Calculated properties

We ran r2SCAN+rVV10 on HfS2 (P-3m1) with Cl on 5.56% of the S sites (1.7×10²¹ cm⁻³) (bulk layered crystal, periodic array of neutral dopants, at the undoped r2SCAN+rVV10 lattice, site symmetry 3m) (remark: not checked against measurements) and found that its mean Cl nearest-neighbour bond length is 2.681 Å, its Cl off-centering distance is 0.01 Å and its average first-shell distance around the replaced atom in the undoped lattice is 2.539 Å. We ran r2SCAN+rVV10 on MoSe2 (2H polytype, P63/mmc) containing 5.0×10²⁰ Cl atoms per cm³ on 1.56% of its Se lattice sites (bulk layered crystal, periodic array of neutral dopants, at the undoped r2SCAN+rVV10 lattice, site symmetry 3m) (remark: not checked against measurements; another form is close in energy, and other methods may prefer it) and found that its mean Cl nearest-neighbour bond length is 2.500 Å, its Cl off-centering distance is 0.06 Å and its average first-shell distance around the replaced atom in the undoped lattice is 2.530 Å.